Tl2WO4 [I-42m, #121] by DFT (r2SCAN) -> lowest optical phonon at the zone centre (negative if imaginary) -38.06 cm⁻¹, mean electronic relative permittivity 3.062, long-wavelength refractive index (mean over directions) 1.750, birefringence (extraordinary less ordinary index) 0.018 [measured: Tl2WO4 (phase not stated): refractive index = 2.08 (at 589 nm)]
Mn3Co4Pb [I4/mmm, #139] by PET-OMat-S (machine-learned potential) (remark: without LO-TO splitting) -> highest zone-center phonon 275 cm-1
SrAgF4 [I4/mcm, #140] by PET-MAD-S 1.6 (machine-learned potential) -> shear modulus (Hill average) 24.94 GPa, Young's modulus (Hill average) 66.43 GPa, elastic constant C11 92.96 GPa, elastic constant C12 49.13 GPa, elastic constant C13 50.60 GPa, elastic constant C33 108.4 GPa
AuAgBr6 [P312, #149] by DFT (r2SCAN) -> formation energy -0.25 eV/atom